Simulation summary

a-SiBCN (8 at.% H, Si$_{28}$B$_{24}$N$_{54}$C$_8$H$_{10}$ supercell), reaction B-C + HBr → B-Br + H-C of one molecule with one B-C bond, at one representative 1.57 Å B–C bond, attacked B coordinated by 2 N and 1 C, leaving C by 2 B and 2 Si at 108°, 113° and 114° to that bond by PBE0-D3(BJ) on r²SCAN+rVV10 geometries (remark: the glass is a bond-switching model; this glass's gap and easiest reactions may be those of defects) → calculated electronic gap of the cell at k = 0 before the gas molecule enters 3.82 eV, calculated Γ–Γ gap of the periodic cell at the reactant-complex geometry 4.37 eV, calculated Γ-point band gap of the cell at the transition state 4.24 eV, calculated Γ-point band gap of the product supercell 4.32 eV
amorphous GeSe2, reaction Ge-Se + H2S → Ge-SH + H-Se of one molecule with one Ge-Se bond, at one 2.44 Å bond picked for a low transition state, with the attacked Ge bonded to 2 Se, and the leaving Se to 2 Ge at an angle of 94° to the bond by r²SCAN+rVV10 (remark: a learned potential made the glass) → calculated electronic gap of the cell at k = 0 before the gas molecule enters 1.28 eV, calculated Γ–Γ gap of the periodic cell at the reactant-complex geometry 1.28 eV
H$_{12}$Si$_{108}$ model of a-Si:H with 10% H, reaction Si-H + H2S → Si-SH + H2 of one molecule with one Si-H bond, a single Si–H bond, 1.5 Å, chosen for a low product, whose attacked Si has 1 H and 3 Si nearest neighbours and whose leaving H has 1 Si by r²SCAN+rVV10 (remark: a learned potential made the glass) → calculated electronic gap of the cell at k = 0 before the gas molecule enters 1.17 eV, calculated Γ–Γ gap of the periodic cell at the reactant-complex geometry 1.10 eV, calculated Γ-point band gap of the cell at the transition state 1.14 eV, calculated Γ-point band gap of the product supercell 1.15 eV
vitreous InGaZnO$_4$, reaction In-O + HBr → In-Br + H-O of one molecule with one In-O bond, at a representative 2.2 Å In–O bond, with the attacked In coordinated by 5 O, and the leaving O by 2 Zn and 2 In at 103°, 104° and 105° to that bond by PBE0-D3(BJ) on r²SCAN+rVV10 geometries (remark: a learned potential made the glass) → calculated electronic gap of the cell at k = 0 before the gas molecule enters 3.24 eV